Computed values

LDA gives a neutral Ca vacancy (next to 12 Ag, 3 Ca and 1 Ga) in Ca3Ag8Ga (space group Cm) (36-atom cell, from the pure elements) (remark: doubtful: it includes the strain energy of another functional's geometry) a formation energy of 2.01 eV.
MS-PBEl predicts that Rh2MoZr3 (space group P4/mmm) has a density of states within about 0.4 eV of the Fermi level of 0.666 states/eV per atom.
PBEsol gives In-site Pb (6-fold site) in Bi3In3S8 (space group R-3m) (1/6 substitution) a substitution energy of -0.20 eV.
LDA gives Pt3Rh2Cr (space group Cm) a density of states within about 0.4 eV of the Fermi level of 1.347 states/eV per atom and a largest spin moment on one atom of 0.001 μB.
HSE06 gives In2Hg4AuLiS8 (space group Pm) a density of 6.187 g/cm³, a mean distance to the nearest neighbour of 2.456 Å, a lattice constant a of 6.735 Å, a lattice constant b of 8.362 Å, a lattice constant c of 7.112 Å and a β of the conventional cell of 90.24 °.
LDA gives Y-site Hf in Sc6Y2O (space group Fm-3m) (1/8 substitution) (remark: doubtful: it includes the strain energy of another functional's geometry) a substitution energy of -0.09 eV.
HSE06 predicts that AlV2TaNb2 (space group C2/m) (remark: doubtful: it includes the strain energy of another functional's geometry) has a formation energy of -0.12 eV per atom.
PBEsol predicts that Al2Ga2N3As (space group P1) has a density of states within about 0.4 eV of the Fermi level of 0.060 states/eV per atom.